Calculated properties

At the spin-polarized r2SCAN+rVV10 on geometries relaxed without spin level, a shorted FeCAP made of (001)-oriented Pca21 Hf0.5Zr0.5O2 and (100)-oriented, oxygen-terminated RuO2 electrodes (8 cation planes thick, ordered alloy, rutile RuO2 strained to fit the film, abrupt single-domain model, polarization counted from cubic fluorite, with 1/2 O removed and 1/2 N added for each outermost cation at its top interface) (remark: not checked against measurements; an electrode reconstructed; an energy is sensitive to spin) shows an energy of the up-polarized state relative to the down-polarized state of 0.36 J/m^2.